Relaxed structures from a DFT study of these cases:
- an O vacancy with added 2 H near the interface of orthorhombic Hf0.5Zr0.5O2(100) on amorphous SiO2
- an O vacancy near the interface of orthorhombic Hf0.5Zr0.5O2(100) on amorphous SiO2

They can include metastable forms and reference structures, such as a clean host or a free molecule. Learned potentials proposed many of the starting structures, and made any amorphous part.

A periodic cell (H2Hf25O173Si37Zr25, charge +3, net moment 1 μB), relaxed in r2SCAN:
262
Lattice="11.3069 0 0 0.0483 11.343 0 0 0 25.8547" pbc="T T T"
O 2.89 6.048 0.05
O 11.223 10.289 0.002
O 6.758 1.084 0.09
O 9.334 1.864 0.192
O 0.39 6.806 0.232
O 4.955 7.693 0.186
O 7.289 8.865 0.254
O 2.485 10.971 0.349
O 4.904 4.142 0.361
Zr 2.455 1.864 0.928
Zr 9.148 4.125 0.888
Hf 1.123 5.017 0.93
Zr 11.332 8.613 1.143
Hf 3.586 9.354 1.067
Zr 4.654 5.877 1.227
Zr 6.87 10.735 1.241
Hf 5.941 2.794 1.304
Hf 10.49 0.624 1.396
Hf 8.262 7.402 1.365
O 4.29 1.6 1.741
O 8.835 10.746 1.712
O 10.955 3.701 1.782
O 6.606 6.212 1.821
O 1.897 8.454 1.862
O 0.971 1.095 2.43
O 7.718 3.332 2.372
O 2.063 3.412 2.427
O 5.37 10.091 2.382
O 8.925 5.616 2.546
O 9.954 7.931 2.519
O 3.216 5.59 2.598
O 4.2 7.921 2.638
O 6.526 1.04 2.696
O 11.077 10.242 2.654
O 0.729 6.137 2.895
O 5.318 4.023 2.979
O 7.534 8.652 2.964
O 3.052 10.719 2.99
O 9.82 1.638 3.064
Zr 4.646 0.519 3.586
Zr 0.302 2.856 3.575
Zr 7.085 5.119 3.602
Zr 2.463 7.334 3.588
Zr 9.308 9.699 3.681
Hf 5.694 8.589 3.931
Hf 1.293 10.887 3.947
Hf 7.986 1.827 3.974
Hf 3.464 4.082 3.976
Hf 10.334 6.306 3.977
O 3.523 1.988 4.424
O 10.367 4.244 4.48
O 5.847 6.523 4.461
O 1.29 8.791 4.491
O 8.126 11.108 4.482
O 0.551 1.285 5.011
O 7.339 3.56 5.026
O 9.62 8.092 5.032
O 5.103 10.338 4.998
O 2.798 5.816 5.114
O 1.712 3.566 5.206
O 8.504 5.834 5.187
O 10.756 10.383 5.247
O 6.21 1.303 5.285
O 3.978 8.082 5.251
O 9.212 2.01 5.73
O 4.708 4.249 5.707
O 0.217 6.506 5.714
O 7.004 8.81 5.657
O 2.504 11.07 5.702
Zr 2.346 1.804 6.249
Zr 9.17 4.074 6.242
Zr 0.111 8.627 6.235
Zr 6.904 10.899 6.233
Zr 4.616 6.337 6.257
Hf 8.166 7.423 6.547
Hf 10.423 0.635 6.581
Hf 5.891 2.876 6.624
Hf 1.406 5.122 6.64
Hf 3.687 9.675 6.576
O 4.186 1.704 7.144
O 11.01 3.951 7.146
O 6.474 6.222 7.099
O 8.735 10.827 7.133
O 1.961 8.541 7.155
O 0.885 1.116 7.606
O 9.93 7.946 7.631
O 5.442 10.237 7.609
O 7.675 3.425 7.69
O 3.183 5.655 7.765
O 8.831 5.676 7.806
O 11.091 10.204 7.815
O 6.595 1.155 7.93
O 2.064 3.372 7.899
O 4.323 7.974 7.856
O 7.564 8.577 8.315
O 9.828 1.709 8.418
O 5.273 3.922 8.428
O 0.801 6.234 8.392
O 3.109 10.784 8.4
Zr 7.018 5.161 8.842
Zr 9.253 9.758 8.847
Zr 4.809 0.647 8.904
Zr 0.253 2.873 8.942
Zr 2.537 7.428 8.86
Hf 10.226 6.419 9.14
Hf 1.256 10.787 9.126
Hf 5.75 8.754 9.212
Hf 8.004 1.904 9.299
Hf 3.403 4.022 9.371
O 5.781 6.628 9.644
O 10.316 4.344 9.746
O 1.2 8.725 9.677
O 8.27 11.248 9.926
O 3.605 1.945 9.991
O 0.672 1.148 10.142
O 9.638 8.177 10.246
O 5.266 10.482 10.188
O 7.396 3.687 10.389
O 8.434 5.988 10.379
O 10.728 10.392 10.378
O 1.644 3.505 10.548
O 2.755 5.836 10.476
O 3.928 8.21 10.527
O 6.268 1.447 10.592
O 4.732 4.303 11.05
O 7.01 8.902 10.967
O 9.28 2.221 11.14
O 11.159 6.504 11.102
O 2.275 10.701 11.237
Zr 4.666 6.386 11.26
Zr 9.17 4.306 11.448
Zr 0.1 8.672 11.411
Zr 2.235 1.542 11.467
Zr 6.798 10.936 11.638
Hf 10.123 0.466 11.695
Hf 8.249 7.549 11.835
Hf 6.061 2.996 12.008
Hf 1.287 5.677 12.072
O 6.49 6.295 12.16
O 1.793 7.793 12.238
Hf 3.321 9.301 12.342
O 11.031 4.197 12.491
O 8.564 11.102 12.536
O 0.373 1.617 12.676
O 9.88 8.23 12.908
O 3.426 1.1 13.026
O 8.847 5.814 13.02
O 11.099 10.331 12.982
O 5.01 10.355 13.041
O 6.1 1.171 13.081
O 4.556 7.502 13.131
O 2.082 3.519 13.167
O 7.592 3.735 13.204
Si 0.475 3.071 13.344
O 4.777 3.389 13.498
Si 6.092 7.124 13.57
O 7.219 8.239 13.563
Si 4.751 0.504 13.729
Si 10.34 9.326 14.016
Si 7.84 5.105 14.091
O 1.069 5.871 14.09
Si 3.411 3.686 14.209
O 2.612 9.589 14.195
O 3.453 5.243 14.648
O 6.491 5.911 14.603
O 11.264 3.009 14.846
O 0.197 8.696 14.96
O 9.169 9.731 15.075
Si 2.128 5.944 15.305
O 4.69 0.723 15.371
O 3.015 2.706 15.446
Si 1.768 8.896 15.358
O 8.661 4.989 15.509
O 2.374 7.46 15.8
O 0.16 0.565 16.033
Si 10.915 2.085 16.094
O 9.321 1.98 16.236
Si 4.158 1.954 16.307
O 5.324 3.099 16.543
O 9.206 7.492 16.547
O 1.902 4.995 16.636
Si 9.336 5.908 16.635
Si 9.053 9.122 16.571
O 1.643 9.835 16.725
O 10.795 5.385 16.922
Si 0.343 10.685 17.08
Si 8.126 1.647 17.264
O 7.632 9.437 17.31
O 0.301 2.851 17.359
O 10.299 9.847 17.388
Si 0.67 4.463 17.512
O 3.583 1.605 17.81
O 7.657 3.168 17.759
Si 6.066 3.603 17.877
H 8.44 4.372 17.995
O 8.611 5.393 18.109
O 6.088 5.199 18.198
H 0.618 1.284 18.368
O 0.527 0.312 18.527
O 8.7 0.846 18.541
Si 7.027 9.049 18.789
Si 7.277 5.931 19.047
O 7.466 7.497 18.995
O 5.529 2.738 19.107
O 0.813 4.568 19.103
O 5.445 9.049 19.149
Si 4.155 1.907 19.329
O 1.419 7.047 19.591
O 0.882 9.574 19.76
O 7.732 10.07 19.82
Si 8.548 0.073 19.965
O 4.525 0.52 20.035
Si 0.316 11.004 20.12
Si 1.266 5.581 20.272
O 3.261 2.751 20.396
O 10.076 10.987 20.412
O 7.471 5.29 20.479
Si 1.628 8.354 20.514
O 3.181 8.767 20.586
Si 4.786 8.842 20.646
O 2.703 5.208 20.873
O 7.984 1.091 21.044
O 1.047 0.572 21.137
O 5.129 4.411 21.186
O 5.381 7.502 21.329
Si 3.599 4.003 21.432
O 0.225 5.654 21.508
Si 4.703 0.225 21.637
O 5.231 10.036 21.644
Si 6.601 4.711 21.743
O 0.861 8.137 21.925
O 7.329 3.367 22.205
O 5.754 1.228 22.334
Si 7.274 1.768 22.318
O 3.308 0.41 22.369
Si 1.76 0.728 22.598
Si 0.414 6.754 22.714
O 6.504 5.807 22.915
Si 5.523 7.102 22.912
O 3.407 3.788 23.023
O 1.468 2.216 23.131
O 4.099 6.817 23.579
O 10.385 6.779 23.607
O 1.248 10.976 23.646
O 8.074 1.411 23.677
O 1.64 6.42 23.685
O 6.234 8.3 23.74
Si 2.57 2.931 24.134
Si 2.83 7.052 24.605
O 3.369 1.789 24.926
O 2.665 8.564 25.147
Si 7.952 1.911 25.202
Si 10.217 6.46 25.216
Si 1.172 11.127 25.246
Si 5.911 8.729 25.251
O 1.912 3.63 25.48
O 10.725 4.821 25.478
O 7.476 3.417 25.567
O 5.237 10.152 25.623
O 0.628 1.257 25.753
O 8.669 5.908 25.774
O 9.714 7.998 25.817

A periodic cell (H2Hf25O173Si37Zr25, charge +4), relaxed in r2SCAN:
262
Lattice="11.3069 0 0 0.0483 11.343 0 0 0 25.8547" pbc="T T T"
O 6.755 1.075 0.111
O 2.89 6.036 0.088
O 9.335 1.881 0.226
O 0.383 6.803 0.246
O 4.95 7.674 0.174
O 7.281 8.855 0.232
O 2.482 10.96 0.341
O 4.891 4.132 0.37
Zr 2.445 1.863 0.924
Zr 9.14 4.13 0.911
Hf 1.115 5.015 0.951
Zr 11.323 8.615 1.145
Hf 3.577 9.34 1.061
Zr 4.654 5.867 1.248
Hf 5.927 2.791 1.323
Zr 6.862 10.715 1.251
Hf 10.489 0.62 1.403
Hf 8.251 7.404 1.366
O 4.275 1.594 1.736
O 8.829 10.745 1.713
O 10.947 3.702 1.798
O 6.604 6.211 1.831
O 1.888 8.449 1.858
O 0.969 1.093 2.427
O 7.709 3.326 2.39
O 2.055 3.407 2.43
O 5.348 10.084 2.378
O 9.942 7.931 2.521
O 3.208 5.584 2.614
O 8.918 5.616 2.552
O 4.194 7.91 2.629
O 6.51 1.029 2.709
O 11.071 10.239 2.652
O 0.72 6.134 2.902
O 7.517 8.672 2.948
O 5.307 4.025 2.983
O 3.039 10.711 2.989
O 9.814 1.629 3.074
Zr 4.628 0.511 3.587
Zr 0.291 2.851 3.583
Zr 7.079 5.115 3.612
Zr 2.456 7.331 3.589
Zr 9.3 9.7 3.681
Hf 5.681 8.586 3.929
Hf 1.284 10.882 3.947
Hf 7.975 1.82 3.982
Hf 3.452 4.077 3.986
Hf 10.325 6.305 3.982
O 3.515 1.983 4.43
O 10.359 4.242 4.489
O 5.839 6.523 4.463
O 1.275 8.788 4.488
O 8.119 11.104 4.494
O 0.542 1.279 5.011
O 7.326 3.556 5.036
O 9.606 8.09 5.035
O 5.095 10.334 4.998
O 2.784 5.813 5.119
O 1.702 3.558 5.218
O 8.493 5.832 5.191
O 3.963 8.08 5.24
O 10.742 10.382 5.246
O 6.203 1.299 5.303
O 9.201 2.01 5.736
O 4.7 4.245 5.714
O 0.203 6.505 5.72
O 6.992 8.806 5.657
O 2.497 11.068 5.7
Zr 9.154 4.072 6.244
Zr 0.1 8.625 6.231
Zr 6.893 10.892 6.239
Zr 2.332 1.796 6.254
Zr 4.604 6.337 6.253
Hf 8.154 7.421 6.547
Hf 10.41 0.631 6.579
Hf 5.878 2.871 6.632
Hf 1.391 5.12 6.642
Hf 3.679 9.671 6.571
O 6.461 6.22 7.103
O 1.952 8.536 7.145
O 4.17 1.71 7.161
O 10.993 3.95 7.152
O 8.72 10.834 7.154
O 0.865 1.115 7.601
O 9.918 7.945 7.637
O 5.428 10.236 7.614
O 7.657 3.421 7.7
O 3.17 5.65 7.757
O 8.818 5.674 7.809
O 4.318 7.968 7.843
O 11.08 10.199 7.807
O 2.044 3.37 7.924
O 6.577 1.146 7.954
O 7.557 8.579 8.317
O 9.811 1.716 8.428
O 5.255 3.925 8.447
O 0.784 6.224 8.397
O 3.097 10.786 8.392
Zr 7.003 5.164 8.843
Zr 2.525 7.426 8.846
Zr 9.258 9.747 8.846
Zr 4.781 0.643 8.913
Zr 0.223 2.881 8.941
Hf 10.209 6.414 9.14
Hf 1.243 10.793 9.122
Hf 5.739 8.747 9.203
Hf 7.985 1.907 9.307
Hf 3.394 4.025 9.367
O 5.765 6.622 9.648
O 1.19 8.718 9.665
O 10.281 4.333 9.76
O 3.572 1.955 10.012
O 8.314 11.259 9.984
O 0.67 1.17 10.125
O 5.246 10.47 10.194
O 9.63 8.168 10.258
O 7.358 3.687 10.399
O 2.752 5.837 10.447
O 8.414 5.989 10.387
O 10.737 10.379 10.365
O 3.919 8.206 10.499
O 6.249 1.431 10.602
O 1.606 3.57 10.6
O 7.002 8.895 10.967
O 4.701 4.304 11.091
O 11.147 6.477 11.099
O 9.226 2.218 11.164
O 2.256 10.71 11.19
Zr 4.648 6.387 11.263
Zr 0.109 8.65 11.408
Zr 2.194 1.541 11.476
Zr 9.126 4.301 11.454
Zr 6.779 10.915 11.649
Hf 10.036 0.428 11.665
Hf 8.242 7.55 11.843
Hf 6.025 2.972 12.005
Hf 1.267 5.577 11.995
O 6.476 6.313 12.165
O 1.802 7.79 12.211
Hf 3.315 9.314 12.268
O 10.967 4.165 12.521
O 8.531 11.061 12.587
O 0.295 1.567 12.656
O 9.886 8.196 12.932
O 3.374 1.023 13.029
O 8.812 5.805 13.041
O 5.015 10.328 13.028
O 11.084 10.312 12.956
O 6.083 1.143 13.092
O 4.533 7.519 13.118
O 1.997 3.421 13.181
O 7.521 3.737 13.238
Si 0.379 3.005 13.346
O 4.699 3.246 13.49
Si 6.065 7.154 13.564
O 7.21 8.25 13.576
Si 4.724 0.472 13.714
O 1.092 5.824 14.034
Si 10.356 9.313 14.008
Si 7.771 5.122 14.09
O 2.613 9.655 14.117
Si 3.339 3.591 14.181
O 3.465 5.15 14.582
O 6.428 5.932 14.604
O 11.121 2.902 14.847
O 0.238 8.714 14.958
O 9.213 9.735 15.104
Si 2.184 5.94 15.206
Si 1.839 8.877 15.258
O 4.659 0.705 15.371
O 2.887 2.636 15.439
O 8.567 5.031 15.544
O 2.501 7.456 15.625
O 0.444 0.528 16.009
Si 11.186 2.026 16.167
Si 4.072 1.925 16.273
O 5.163 3.154 16.44
O 1.98 5.122 16.634
Si 9.374 5.908 16.589
O 9.3 7.501 16.567
Si 9.15 9.134 16.601
O 9.643 1.716 16.678
O 1.79 9.716 16.696
O 10.809 5.302 16.806
Si 0.525 10.611 17.03
O 0.57 2.905 17.318
O 7.555 3.144 17.337
O 7.757 9.444 17.406
O 10.421 9.897 17.371
Si 8.365 1.841 17.526
Si 0.758 4.529 17.461
Si 6.022 3.666 17.677
O 3.576 1.574 17.822
O 6.214 5.244 17.995
O 8.786 5.486 18.212
H 1.661 0.755 18.382
O 0.884 0.165 18.485
O 7.909 0.791 18.566
H 9.53 5.346 18.825
Si 7.077 9.033 18.85
O 5.556 2.859 18.974
Si 7.296 5.897 19.007
O 7.406 7.464 19.032
O 0.7 4.726 19.058
O 5.494 9.152 19.177
Si 4.234 1.97 19.302
O 1.431 7.137 19.638
O 10.014 0.103 19.855
Si 8.42 0.063 19.983
O 4.706 0.635 20.041
O 0.585 9.545 20.002
O 7.877 9.924 19.955
Si 0.286 11.089 20.052
O 3.276 2.774 20.329
Si 1.253 5.653 20.267
O 7.454 5.189 20.405
O 3.119 8.974 20.488
Si 1.599 8.426 20.599
Si 4.736 8.931 20.636
O 2.683 5.202 20.819
O 0.923 0.623 21.153
O 7.976 1.004 21.162
O 5.109 4.399 21.161
O 5.243 7.554 21.312
Si 3.573 4.007 21.411
O 0.211 5.691 21.5
Si 4.703 0.294 21.653
Si 6.581 4.695 21.716
O 5.194 10.096 21.661
O 1.002 8.101 22.059
O 3.245 0.501 22.234
O 7.319 3.359 22.192
O 5.731 1.254 22.435
Si 7.257 1.768 22.398
Si 1.708 0.772 22.587
O 6.502 5.856 22.815
Si 0.447 6.718 22.771
Si 5.473 7.119 22.882
O 3.375 3.776 22.991
O 1.41 2.253 23.125
O 4.083 6.763 23.579
O 10.397 6.772 23.623
O 1.264 10.992 23.633
O 8.094 1.431 23.723
O 1.643 6.295 23.74
O 6.187 8.31 23.713
Si 2.536 2.94 24.129
Si 2.826 7.009 24.627
O 3.329 1.775 24.889
O 2.654 8.532 25.128
Si 10.211 6.454 25.234
Si 5.896 8.72 25.241
Si 1.171 11.126 25.24
Si 7.95 1.916 25.252
O 1.907 3.634 25.486
O 10.715 4.817 25.496
O 7.46 3.419 25.593
O 5.224 10.141 25.621
O 0.62 1.253 25.749
O 8.66 5.907 25.779
O 9.707 7.996 25.819
O 11.221 10.284 25.842

A periodic cell (H2Hf25O173Si37Zr25, charge +2), relaxed in r2SCAN:
262
Lattice="11.3069 0 0 0.0483 11.343 0 0 0 25.8547" pbc="T T T"
O 11.231 10.294 -0.001
O 6.764 1.087 0.083
O 2.885 6.05 0.063
O 9.336 1.868 0.193
O 0.384 6.805 0.239
O 4.954 7.702 0.199
O 7.287 8.866 0.257
O 4.904 4.142 0.369
O 2.491 10.975 0.353
Zr 2.462 1.87 0.922
Zr 9.147 4.125 0.886
Hf 1.119 5.013 0.922
Zr 11.335 8.618 1.14
Hf 3.587 9.354 1.07
Zr 4.656 5.88 1.228
Zr 6.873 10.741 1.236
Hf 5.949 2.794 1.302
Hf 10.495 0.628 1.393
Hf 8.264 7.405 1.366
O 4.295 1.6 1.74
O 8.838 10.745 1.708
O 10.954 3.699 1.782
O 6.609 6.212 1.821
O 1.895 8.457 1.868
O 0.975 1.099 2.431
O 7.724 3.335 2.374
O 2.066 3.42 2.422
O 5.378 10.096 2.387
O 8.928 5.62 2.548
O 9.96 7.934 2.518
O 3.235 5.596 2.614
O 4.199 7.93 2.644
O 6.531 1.045 2.693
O 11.08 10.245 2.654
O 0.735 6.134 2.901
O 5.325 4.016 2.985
O 7.539 8.648 2.969
O 3.055 10.722 2.994
O 9.823 1.637 3.065
Zr 4.651 0.523 3.587
Zr 0.307 2.858 3.575
Zr 7.087 5.122 3.605
Zr 2.465 7.336 3.594
Zr 9.312 9.7 3.683
Hf 5.697 8.593 3.936
Hf 1.296 10.89 3.949
Hf 7.99 1.829 3.975
Hf 3.469 4.084 3.982
Hf 10.338 6.307 3.979
O 3.522 1.988 4.423
O 10.369 4.243 4.48
O 5.85 6.526 4.461
O 1.292 8.793 4.494
O 8.126 11.109 4.479
O 0.552 1.288 5.012
O 7.342 3.562 5.027
O 9.623 8.094 5.033
O 5.103 10.341 5.001
O 2.799 5.819 5.122
O 1.714 3.568 5.206
O 8.508 5.835 5.19
O 10.759 10.386 5.248
O 6.211 1.305 5.281
O 3.982 8.084 5.255
O 9.213 2.01 5.731
O 4.709 4.251 5.708
O 0.218 6.507 5.716
O 7.005 8.812 5.659
O 2.503 11.071 5.705
Zr 9.171 4.077 6.247
Zr 0.112 8.63 6.242
Zr 6.905 10.902 6.237
Zr 2.345 1.807 6.254
Zr 4.617 6.341 6.265
Hf 10.425 0.636 6.587
Hf 5.894 2.877 6.628
Hf 1.408 5.125 6.646
Hf 8.168 7.424 6.552
Hf 3.687 9.678 6.583
O 4.186 1.704 7.142
O 11.01 3.953 7.147
O 6.476 6.221 7.098
O 8.738 10.824 7.127
O 1.961 8.54 7.156
O 0.887 1.118 7.609
O 9.932 7.944 7.631
O 5.444 10.239 7.611
O 7.678 3.426 7.69
O 3.186 5.658 7.769
O 8.831 5.678 7.811
O 11.091 10.207 7.82
O 6.595 1.159 7.924
O 2.064 3.376 7.897
O 4.323 7.977 7.857
O 7.564 8.574 8.312
O 9.829 1.709 8.417
O 5.275 3.921 8.423
O 0.801 6.233 8.395
O 3.108 10.785 8.402
Zr 4.812 0.652 8.91
Zr 7.019 5.16 8.852
Zr 2.537 7.431 8.871
Zr 9.251 9.758 8.855
Zr 0.253 2.876 8.95
Hf 1.257 10.788 9.138
Hf 10.227 6.416 9.151
Hf 5.752 8.755 9.217
Hf 8.006 1.902 9.305
Hf 3.404 4.022 9.378
O 5.779 6.628 9.639
O 1.196 8.726 9.676
O 10.315 4.341 9.752
O 8.247 11.241 9.902
O 3.599 1.946 9.986
O 0.668 1.151 10.147
O 9.64 8.175 10.244
O 5.26 10.483 10.188
O 7.399 3.686 10.388
O 8.436 5.985 10.385
O 10.722 10.396 10.383
O 1.645 3.506 10.545
O 2.752 5.835 10.478
O 3.927 8.211 10.523
O 6.264 1.45 10.586
O 4.738 4.308 11.036
O 7.01 8.902 10.961
O 9.279 2.214 11.141
O 11.158 6.502 11.111
O 2.266 10.7 11.242
Zr 4.663 6.389 11.261
Zr 0.099 8.672 11.422
Zr 2.233 1.548 11.479
Zr 9.165 4.306 11.468
Zr 6.793 10.937 11.641
Hf 10.138 0.468 11.712
Hf 8.247 7.546 11.845
Hf 6.065 3 12.019
Hf 1.283 5.671 12.091
O 6.485 6.299 12.149
O 1.794 7.795 12.235
Hf 3.32 9.302 12.361
O 11.03 4.187 12.497
O 8.563 11.099 12.514
O 0.38 1.618 12.681
O 9.878 8.233 12.902
O 3.438 1.097 13.009
O 8.84 5.813 13.028
O 11.096 10.325 12.985
O 5.016 10.359 13.044
O 6.103 1.176 13.072
O 4.556 7.506 13.126
O 2.076 3.518 13.173
O 7.596 3.742 13.198
Si 0.468 3.066 13.374
O 4.766 3.402 13.479
Si 6.091 7.119 13.569
O 7.213 8.239 13.554
Si 4.759 0.511 13.738
Si 10.337 9.319 14.027
Si 7.849 5.099 14.125
O 1.069 5.872 14.093
Si 3.409 3.692 14.218
O 2.618 9.581 14.205
O 3.445 5.252 14.64
O 6.481 5.904 14.592
O 11.248 2.994 14.86
O 0.207 8.681 14.938
O 9.17 9.73 15.073
Si 2.119 5.938 15.322
O 4.687 0.742 15.362
O 3.028 2.702 15.441
Si 1.762 8.895 15.372
O 8.641 4.979 15.536
O 2.367 7.456 15.811
O 0.122 0.565 16.037
Si 10.829 2.079 16.114
O 9.256 1.976 16.223
Si 4.189 1.977 16.315
O 5.297 3.176 16.54
O 9.239 7.475 16.465
O 1.912 4.971 16.638
Si 9.047 9.085 16.565
Si 9.319 5.886 16.699
O 1.621 9.843 16.723
O 10.819 5.381 16.848
Si 7.96 1.333 17.097
Si 0.312 10.69 17.083
O 7.624 9.355 17.306
O 0.274 2.84 17.361
O 10.292 9.818 17.385
Si 0.648 4.451 17.493
O 7.634 3.117 17.73
O 3.608 1.615 17.809
Si 6.074 3.664 17.865
H 8.352 3.767 17.883
O 8.689 5.476 18.145
O 6.149 5.249 18.188
H 0.54 1.291 18.363
O 0.51 0.313 18.529
O 8.794 0.897 18.51
Si 7.032 9.049 18.807
Si 7.395 5.933 19.029
O 5.516 2.816 19.101
O 0.799 4.577 19.088
O 7.464 7.522 19.121
O 5.437 9.058 19.148
Si 4.18 1.936 19.321
O 1.408 7.053 19.588
O 0.855 9.574 19.761
O 7.708 10.14 19.783
Si 8.56 0.132 19.903
O 4.567 0.555 20.033
Si 0.287 11.007 20.117
Si 1.256 5.582 20.256
O 3.266 2.754 20.398
O 10.057 10.992 20.44
O 7.494 5.268 20.477
Si 1.617 8.363 20.505
O 3.165 8.787 20.572
Si 4.774 8.85 20.633
O 2.692 5.211 20.864
O 7.994 1.134 21.016
O 1.047 0.558 21.134
O 5.124 4.433 21.203
O 5.338 7.509 21.34
Si 3.598 4.013 21.422
O 0.226 5.654 21.508
Si 4.721 0.238 21.628
O 5.213 10.04 21.642
Si 6.613 4.725 21.727
O 0.868 8.137 21.928
O 7.311 3.38 22.238
Si 7.29 1.778 22.3
O 3.321 0.437 22.359
O 5.777 1.214 22.352
Si 1.768 0.725 22.583
Si 0.418 6.754 22.707
O 6.513 5.825 22.904
Si 5.517 7.103 22.906
O 3.389 3.796 23.017
O 1.46 2.205 23.135
O 4.106 6.806 23.606
O 10.39 6.782 23.608
O 1.271 10.972 23.646
O 8.094 1.419 23.668
O 1.637 6.421 23.694
O 6.224 8.305 23.743
Si 2.565 2.931 24.122
Si 2.828 7.049 24.61
O 3.372 1.8 24.928
Si 7.958 1.914 25.188
Si 10.217 6.463 25.212
O 2.662 8.561 25.158
Si 1.182 11.13 25.241
Si 5.908 8.731 25.251
O 1.907 3.631 25.474
O 10.723 4.821 25.476
O 7.478 3.418 25.571
O 5.237 10.156 25.63
O 0.633 1.258 25.754
O 8.671 5.912 25.777
O 9.714 8.003 25.816
